DFT results

Q: What does DFT (PBEsol) give for RbBr2Cl (P4/mmm)?
A: The formation energy per atom is -1.10 eV atom⁻¹.

Task: estimate the B3LYP result for HfTiGe₂O₈ (Immm, #71).
Answer: calculated minimum direct band gap 3.341 eV

Q: What does r2SCAN+rVV10 give for Ru2PtNi (P4/mmm)?
A: The N(E) within ~0.2 eV of EF is 1.558 states/eV per atom and the ⟨vF⟩ is 3.227 10⁵ m/s.

Q: What does DFT-LDA give for Al₂PAs (P3m1, #156) (+1% strain applied along the [0001] axis)?
A: The effective mass of electrons is 0.32 m_0.

Q: What does DFT (PBE) give for orthorhombic SrH₂ (biaxial ε∥ = -2.4%, (001) plane)?
A: The static k value is 10.1.

Task: estimate the DFT (PBEsol) result for LaBiO₃ (R3c, #161) (+2% strain applied along the [0001] axis).
Answer: avg. transverse strain εT -0.435 %

Task: estimate the PBE0 result for Cu2ScGaO4 (P-3m1).
Answer: calculated minimum direct band gap 3.896 eV

Q: What does vdW-DF-cx give for VNbS₄ (P6̄m2, #187) (remark: doubtful)?
A: The spin polarization P close to the Fermi level is -16.28 %.

Task: estimate the DFT (PBEsol) result for paratellurite (TeO₂) (-3.6% strain applied along the [110] axis).
Answer: effective mass of electrons 0.73 m_0

Q: What does DFT (PBEsol) give for AgCoO2 (R-3m) (+1.5% uniaxial strain along [0001], other dimensions held)?
A: The strain energy is 2.638 meV per atom and the uniaxial stress σ (positive in tension) is 5.077 GPa.

Q: What does rev-vdW-DF2 give for SnGeSe2 (Cmc21) (+0.8% biaxial strain in the (100) plane)?
A: The calculated minimum direct band gap is 0.376 eV.

Q: What does DFT (PBE) give for KBiZr₂O₆ (Amm2, #38)?
A: The formation energy per atom is -2.63 eV atom⁻¹.